| Formula | Symmetry | System | Theory | Result |
|---|---|---|---|---|
| lanthanum yttriate | Imma | under biaxial strain of -1% in the (100) plane | DFT-HSE06 | d_max from La to its first coordination shell 2.455 angstrom; out-of-plane strain normal to (100) 0.814 % |
| LaYAl2O6 | Imm2 | at 9 GPa | DFT-r2SCAN | d_max from La to its first coordination shell 2.906 angstrom; volumetric strain -3.950 % |
| La2Ir5PtCd | Cm | under 5 GPa pressure | DFT-r2SCAN | d_max from La to its first coordination shell 3.861 angstrom; volumetric strain -3.066 % |
| LiLa2NbO6 | P21/c | +0.5% uniaxial deformation along [001] | DFT-r2SCAN | d_max from La to its first coordination shell 2.832 angstrom; average lateral strain -0.170 % |
| La4FeCuCo2Ge8 | Cm | under biaxial strain of -4.5% in the (001) plane | DFT-r2SCAN | d_max from La to its first coordination shell 3.825 angstrom; out-of-plane strain normal to (001) 3.692 % |
| LaMoN3 | P21/m | -1% biaxial strain in the (001) plane | DFT-HSE06 | d_max from La to its first coordination shell 2.524 angstrom |
| La2Pd2Ag | Cmmm | under biaxial strain of -2% in the (001) plane | DFT-r2SCAN | d_max from La to its first coordination shell 3.442 angstrom; out-of-plane strain normal to (001) 1.960 % |
| LaAg5Se4 | C2/m | under biaxial strain of -0.8% in the (100) plane | DFT-r2SCAN | d_max from La to its first coordination shell 3.071 angstrom; out-of-plane strain normal to (100) 0.856 % |
| La2Rh2PdSn3 | Amm2 | under biaxial strain of +1% in the (001) plane | DFT-r2SCAN | d_max from La to its first coordination shell 3.595 angstrom; out-of-plane strain normal to (001) -1.162 % |
| orthorhombic LaTiO3 | Pnma | - | DFT-r2SCAN | d_max from La to its first coordination shell 2.725 angstrom |
| BaLa2O4 | Cmcm | - | DFT-r2SCAN | d_max from La to its first coordination shell 2.564 angstrom |
| La3Ni2Sn7 | Cmmm | -1.6% uniaxial deformation along [010] | DFT-r2SCAN | d_max from La to its first coordination shell 3.639 angstrom; average lateral strain 0.401 % |
| Ba3CaLa2N4 | Pm | under 1.5 GPa pressure | DFT-r2SCAN | d_max from La to its first coordination shell 2.688 angstrom; volumetric strain -4.523 % |